W substituting for Ru at the Σ3 (111)[1-10] symmetric tilt grain boundary in CsCl-type RuAl (substituting for Ru 2.6 Å from the boundary plane, one solute atom per 0.62 nm²) was studied in r2SCAN (remark: not checked against measurements), where its E$_{seg}$ vs. substitutional solute in bulk RuAl (E$_{seg}$ < 0: segregation favored) equals -0.56 eV. Within r2SCAN, Si-for-Al substitution at the CSL interface of RuAl(110) and TiN(111) (Ti-terminated) (substituting on the most open Al site, one solute atom per 1.64 nm², matched at 13:21 surface cells, rotated by 11.3°, TiN strained by 1.7% and -1.2%) (remark: not checked against measurements; an idealized interface, with no sites tried inside the TiN) is found to have an E$_{seg}$ vs. substitutional solute in bulk RuAl (E$_{seg}$ < 0: segregation favored) of 0.08 eV.